First-principles data

Formula; Space group; Functional; net spin moment [μB per atom]
Ti₅MnPt₆; No. 71; PBEsol; 0.10